First-principles data

1. low-density amorphous InGaZnO4 (4.75 g/cm³), Ga atom (neighbours O at 1.80, 1.85 and 1.90 Å; nearest metal Zn at 2.87 Å; 3.84 Å from the defect) with the most spin in its sphere at an O vacancy holding one H (charge 0; as H on metal; the missing O was bonded to 1 Ga and 3 Zn; nearest metals Ga at 1.6 Å, Zn at 1.8 Å, Zn at 2.2 Å, Zn at 3.7 Å and Zn at 3.8 Å): r2SCAN meta-GGA (remark: a learned potential made the glass; this form is never the stable one in HSE06) local s spin magnetization inside the PAW sphere 0.087 electrons, p contribution to the atom's net spin in its projector augmented-wave (PAW) sphere 0.095 electrons, d-orbital spin population in the atom's PAW sphere 0.014 electrons